Computed values

| formula | system | functional | remark | activation barrier from the adsorbed reactant [eV] | energy of the transition state relative to the gas-phase reactant [eV] |
|---|---|---|---|---|---|
| reaction Rh(MeCp)(chd)* → Rh(MeCp)* + chd* on Rh(111) | chd: 1,3-cyclohexadiene | optB88-vdW//rev-vdW-DF2 | the same calculation in rev-vdW-DF2 missed its lab check; the saddle is mainly another motion than the bond's breaking | 0.94 | -0.43 |